First-principles data

When the neutral antimony vacancy (V_Sb) in Sb₂S₃ in R3̄m (under +1.5% of biaxial strain in the (0001) plane, 35-atom cell, S-rich) is calculated with PET-OMat-S+D3(BJ) (machine-learned potential), the defect formation energy is 0.65 eV.